* gaseous As(NMe2)3, name: tris(dimethylamino)arsine: ωB97X-D3(BJ) minimum center–ligand bond length r(As–N) 1.836 Å, longest As–N distance from the central atom to a ligand 1.860 Å, smallest N–As–N valence angle 95 deg, largest N–As–N bond angle 108 deg